DFT results

r²SCAN run on trigonal Ti6O (No. 162), after r2SCAN structural relaxation finished: average Fermi velocity = 2.65 ×10⁵ m/s